First-principles data

| formula | symmetry | case | method | result |
|---|---|---|---|---|
| CdHgSSe | P3m1, no. 156 | +1.6% uniaxial strain along [0001], other dimensions held | Stillinger-Weber (force field) | lowest optical-branch frequency at the BZ center (negative for an imaginary mode) 64.34 cm⁻¹ |
| PbBi2TiO6 | R3, no. 146 | +2% biaxial strain in the (0001) plane, other dimensions held | DFT (PBEsol) | lowest optical-branch frequency at the BZ center (negative for an imaginary mode) 71.03 cm⁻¹; mean clamped-ion dielectric constant 7.425; mean long-wavelength refractive index 2.725; birefringence Δn (n_e − n_o) -0.248 |
| Au2GeO2 | C2/c, no. 15 | - | MACE-MPA-0 (machine-learned potential) | lowest optical-branch frequency at the BZ center (negative for an imaginary mode) 34.92 cm⁻¹ |
| BiSbS3 | - | sheet | DFT (PBE) | lowest optical-branch frequency at the BZ center (negative for an imaginary mode) 46.69 cm⁻¹ |